Computed values

- a-In-Zn-O (cation ratio In:Zn = 5:1), In atom (bonded to 5 O; 2.99 Å from the defect) at interstitial H (charge +1; as a hydroxyl; nearest metals In at 2.6 Å, In at 2.7 Å, In at 2.9 Å, In at 3.0 Å and In at 3.2 Å): LAK on r²SCAN geometries (remark: such values missed their lab check, which had only other elements; a learned potential made the glass) indium-115 quadrupolar coupling C_Q 296 MHz
- am-In₂O₃, In atom (with a share of the trapped electrons; neighbours O at 2.07, 2.11 and 2.16 Å; nearest metal In at 2.80 Å; 1.76 Å from the defect) at an O vacancy (charge 0; the missing O was bonded to 4 In; nearest metals In at 1.8 Å, In at 2.0 Å, In at 2.6 Å, In at 3.0 Å and In at 3.7 Å): HSE06 on r²SCAN geometries (remark: such values missed their lab check, which had only other elements; a learned potential made the glass; it may ionize in a larger cell) indium-115 quadrupolar coupling C_Q 243 MHz, asymmetry parameter η of the electric field gradient tensor 0.63
- amorphous InGaZnO4 of low density (5.24 g/cm³), In atom (bonded to 6 O; 3.89 Å from the defect) at interstitial H (charge +1; as a hydroxyl; nearest metals Zn at 2.5 Å, Zn at 2.5 Å, In at 2.8 Å, In at 2.8 Å and Ga at 2.9 Å): r2SCAN meta-GGA (remark: such values missed their lab check, which had only other elements; a learned potential made the glass; includes a lasting rearrangement of the glass) indium-115 quadrupolar coupling C_Q -218 MHz, asymmetry parameter η of the electric field gradient tensor 0.53
- a-In-Zn-O (cation ratio In:Zn = 2:1), In atom (bonded to 5 O and 1 H; to 5 O without the defect; 2.08 Å from the defect) at an O vacancy holding one H (charge +1; as H on metal; the missing O was bonded to 3 In and 1 Zn; nearest metals Zn at 1.8 Å, In at 2.1 Å, In at 2.3 Å, In at 2.6 Å and In at 3.4 Å): HSE06 on r²SCAN geometries (remark: such values missed their lab check, which had only other elements; a learned potential made the glass) indium-115 quadrupolar coupling C_Q 207 MHz
- amorphous In-Ga-Zn oxide (In:Ga:Zn = 3:1:1), In atom (bonded to 5 O at 2.07 to 2.16 Å), defect-free, quenched sample 1: LAK on r²SCAN geometries (remark: such values missed their lab check, which had only other elements; a learned potential made the glass) indium-115 quadrupolar coupling C_Q 165 MHz
- In-Ga-Zn oxide (amorphous, 10:1:1 metal atomic ratio), In atom (bonded to 5 O; 3.96 Å from the defect) at an O vacancy (charge +2; the missing O was bonded to 4 In; nearest metals In at 2.1 Å, In at 2.4 Å, In at 2.6 Å, In at 2.6 Å and Zn at 3.4 Å): HSE06 on r²SCAN geometries (remark: such values missed their lab check, which had only other elements; a learned potential made the glass) indium-115 quadrupolar coupling C_Q 407 MHz
- In-Ga-Zn oxide (amorphous, 2:1:1 metal atomic ratio), In atom (neighbours O at 2.14, 2.17, 2.22, 2.26 and 2.31 Å; H at 1.97 Å; nearest metal Zn at 3.02 Å; 1.97 Å from the defect) at an O vacancy holding one H (charge +1; as H on metal; the missing O was bonded to 2 In, 1 Ga and 1 Zn; nearest metals In at 2.1 Å, Zn at 2.2 Å, In at 2.2 Å, Ga at 2.5 Å and Zn at 3.0 Å): HSE06 on r²SCAN geometries (remark: such values missed their lab check, which had only other elements; a learned potential made the glass) indium-115 quadrupolar coupling C_Q 155 MHz, asymmetry parameter η of the electric field gradient tensor 0.87
- In-Ga-Zn oxide (amorphous, 2:1:2 metal atomic ratio), In atom (bonded to 6 O at 2.12 to 2.35 Å), defect-free, quenched sample 2: r2SCAN meta-GGA (remark: such values missed their lab check, which had only other elements; a learned potential made the glass) indium-115 quadrupolar coupling C_Q 166 MHz, asymmetry parameter η of the electric field gradient tensor 0.89
- In-Ga-Zn oxide (amorphous, 5:1:6 metal atomic ratio), In atom (bonded to 6 O; 2.72 Å from the defect) at an O vacancy (charge 0; the missing O was bonded to 2 In and 2 Zn; nearest metals In at 1.4 Å, Zn at 2.2 Å, Zn at 2.6 Å, Zn at 2.6 Å and In at 2.7 Å): HSE06 on r²SCAN geometries (remark: such values missed their lab check, which had only other elements; a learned potential made the glass) indium-115 quadrupolar coupling C_Q 233 MHz
- In-Ga-Zn oxide (amorphous, 3:1:2 metal atomic ratio), In atom (bonded to 6 O; 2.73 Å from the defect) at an O vacancy holding two H (charge +2; as one H on metal and a hydroxyl; the missing O was bonded to 2 In, 1 Ga and 1 Zn; nearest metals In at 2.0 Å, In at 2.2 Å, Ga at 2.2 Å, Zn at 2.9 Å and Ga at 3.4 Å): LAK on r²SCAN geometries (remark: such values missed their lab check, which had only other elements; a learned potential made the glass) indium-115 quadrupolar coupling C_Q -164 MHz
- amorphous In-Ga-Zn oxide (In:Ga:Zn = 5:1:3), In atom (bonded to 6 O; 3.85 Å from the defect) at interstitial H (charge -1; as H on metal; nearest metals Zn at 1.7 Å, In at 1.8 Å, Zn at 2.6 Å, Zn at 3.1 Å and Ga at 3.2 Å): LAK on r²SCAN geometries (remark: such values missed their lab check, which had only other elements; a learned potential made the glass; usually not the lowest form at this charge) indium-115 quadrupolar coupling C_Q 151 MHz
- In-Ga-Zn oxide (amorphous, 3:2:1 metal atomic ratio), In atom (bonded to 6 O; 3.69 Å from the defect) at an O vacancy holding two H (charge +2; as one H on metal and a hydroxyl; the missing O was bonded to 2 In and 1 Zn; nearest metals In at 1.9 Å, Zn at 2.3 Å, In at 2.6 Å, Ga at 2.9 Å and Ga at 3.3 Å): r2SCAN meta-GGA (remark: such values missed their lab check, which had only other elements; a learned potential made the glass) indium-115 quadrupolar coupling C_Q -156 MHz, asymmetry parameter η of the electric field gradient tensor 0.51
- In-Ga-Zn oxide (amorphous, 4:1:1 metal atomic ratio), In atom (with a share of the trapped electrons; neighbours O at 2.12, 2.16, 2.22 and 2.35 Å; nearest metal In at 2.86 Å; 1.89 Å from the defect) at an O vacancy (charge 0; the missing O was bonded to 3 In; nearest metals In at 1.5 Å, In at 1.9 Å, In at 2.9 Å, In at 3.5 Å and In at 3.7 Å): HSE06 on r²SCAN geometries (remark: such values missed their lab check, which had only other elements; a learned potential made the glass; the structure isn't a minimum in HSE06) indium-115 quadrupolar coupling C_Q 308 MHz, asymmetry parameter η of the electric field gradient tensor 0.44
- In-Ga-Zn oxide (amorphous, 4:2:3 metal atomic ratio), In atom (bonded to 5 O; 3.03 Å from the defect) at interstitial H (charge -1; as a hydroxyl; nearest metals Zn at 2.3 Å, Ga at 2.3 Å, Zn at 2.6 Å, Zn at 2.7 Å and In at 2.7 Å): LAK on r²SCAN geometries (remark: such values missed their lab check, which had only other elements; a learned potential made the glass; metals trap two of the electrons, and in HSE06 such forms are almost never as stable as charge +1) indium-115 quadrupolar coupling C_Q 174 MHz
- a-In-Ga-O (cation ratio In:Ga = 2:1), In atom (bonded to 6 O; 3.71 Å from the defect) at interstitial H (charge -1; as H on metal; nearest metals In at 1.9 Å, In at 2.0 Å, In at 2.4 Å, Ga at 2.7 Å and Ga at 3.2 Å): r2SCAN meta-GGA (remark: such values missed their lab check, which had only other elements; a learned potential made the glass; usually not the lowest form at this charge) indium-115 quadrupolar coupling C_Q -205 MHz, asymmetry parameter η of the electric field gradient tensor 0.41
- a-In-Ga-O (cation ratio In:Ga = 3:1), In atom (bonded to 5 O at 2.07 to 2.13 Å), defect-free, quenched sample 1: HSE06 on r²SCAN geometries (remark: such values missed their lab check, which had only other elements; a learned potential made the glass) indium-115 quadrupolar coupling C_Q -75 MHz
- amorphous In-Ga-Zn oxide (In:Ga:Zn = 2:1:3), In atom (bonded to 6 O; 2.73 Å from the defect) at interstitial H (charge -1; as a hydroxyl; nearest metals Zn at 2.3 Å, Zn at 2.4 Å, Zn at 2.5 Å, In at 2.5 Å and Zn at 2.7 Å): HSE06 on r²SCAN geometries (remark: such values missed their lab check, which had only other elements; a learned potential made the glass; it may ionize in a larger cell; metals trap two of the electrons, and in HSE06 such forms are almost never as stable as charge +1; includes a lasting rearrangement of the glass) indium-115 quadrupolar coupling C_Q -130 MHz
- In-Ga-Zn oxide (amorphous, 1:2:1 metal atomic ratio), In atom (bonded to 6 O at 2.10 to 2.42 Å), defect-free, quenched sample 3: HSE06 on r²SCAN geometries (remark: such values missed their lab check, which had only other elements; a learned potential made the glass; the sign means little, as η is near 1) indium-115 quadrupolar coupling C_Q 100 MHz
- amorphous In-Zn oxide (In:Zn = 1:3), In atom (bonded to 6 O at 2.14 to 2.62 Å), defect-free, quenched sample 2: r2SCAN meta-GGA (remark: such values missed their lab check, which had only other elements; a learned potential made the glass) indium-115 quadrupolar coupling C_Q 223 MHz, asymmetry parameter η of the electric field gradient tensor 0.44
- a-In-Ga-O (cation ratio In:Ga = 1:5), In atom (with a share of the trapped electrons; neighbours O at 2.15, 2.21, 2.21 and 2.56 Å; nearest metal Ga at 2.59 Å; 3.85 Å from the defect) at an O vacancy holding one H (charge -1; as H on metal; the missing O was bonded to 3 Ga; nearest metals Ga at 1.8 Å, Ga at 1.9 Å, Ga at 2.2 Å, Ga at 3.3 Å and Ga at 3.9 Å): r2SCAN meta-GGA (remark: such values missed their lab check, which had only other elements; a learned potential made the glass; metals trap two of the electrons, and in HSE06 such forms are almost never as stable as charge +1; the sign means little, as η is near 1) indium-115 quadrupolar coupling C_Q 424 MHz, asymmetry parameter η of the electric field gradient tensor 0.90
- amorphous In-Ga oxide (In:Ga = 1:2), In atom (bonded to 6 O; 3.86 Å from the defect) at an O vacancy (charge +2; the missing O was bonded to 1 In and 2 Ga; nearest metals Ga at 2.1 Å, In at 2.1 Å, Ga at 2.2 Å, Ga at 2.6 Å and Ga at 3.4 Å): HSE06 on r²SCAN geometries (remark: such values missed their lab check, which had only other elements; a learned potential made the glass; includes a lasting rearrangement of the glass) indium-115 quadrupolar coupling C_Q 112 MHz